Simulation summary

RuCp2 adsorbed on bare InAs(110), coverage 0.64 per nm², intact by r2SCAN+rVV10 -> shortest C-In bond length between adsorbate and surface 2.78 Å, largest adsorption-induced change in Ru-C bond length -0.016 Å, largest change in C–C bond distance upon adsorption 0.014 Å